When a carbon-vacancy complex in silicon (charge +1, spin 1/2, about C3v symmetry, nucleus: Si with 4 Si at 2.35 to 2.41 Å, 3.75 Å from the atom with the most spin, mean of 6 alike) is calculated with DD-PBE0 on HSE06 geometries (remark: sensitive to the k-mesh; the isotropic part lacks core polarization), the ²⁹Si Fermi contact term is -6.19 MHz and the anisotropic ²⁹Si hyperfine constant b (A∥ = a + 2b) is -1.48 MHz.